DFT results

NbCrO4 (I-4m2), +2% (001) biaxial strain by PBEsol => D(E) averaged from about 0.2 eV below to about 0.2 eV above E_F 0.117 states/eV per atom, spin polarization around the Fermi energy 67.68 %, maximum spin magnetic moment on a single atom 2.337 Bohr magnetons, strain energy per atom 10.42 meV atom⁻¹, mean in-plane stress (negative in compression) 7.217 GPa
ordered ZnS0.5Se0.5 (R-3m) by vdW-DF-cx => D(E) averaged from about 0.2 eV below to about 0.2 eV above E_F 0.225 states/eV per atom, mean carrier speed at the Fermi energy 3.999 10⁵ m/s
CrCeBa2S6 (P4/mmm) by r²SCAN+rVV10 (remark: doubtful) => D(E) averaged from about 0.2 eV below to about 0.2 eV above E_F 0.439 states/eV per atom
NiPdGeSi (Pm) by WC => D(E) averaged from about 0.2 eV below to about 0.2 eV above E_F 0.257 states/eV per atom